[r²SCAN] InGaZnO4 quenched into the amorphous state at 270 K ps⁻¹, O atom (bonded to 1 In, 1 Ga and 1 Zn; 2.57 Å from the defect) at an O vacancy holding one H (charge -1; as H on metal; the missing O was bonded to 2 In and 2 Zn; nearest metals Zn at 1.7 Å, Zn at 1.9 Å, In at 2.7 Å, In at 2.7 Å and Ga at 3.2 Å) (remark: such values missed their lab check; a learned potential made the glass; metals trap two of the electrons, and in HSE06 such forms are almost never as stable as charge +1; includes a lasting rearrangement of the glass): ¹⁷O quadrupole coupling constant (C_Q) = -3.35 MHz, asymmetry parameter η of the electric field gradient tensor = 0.82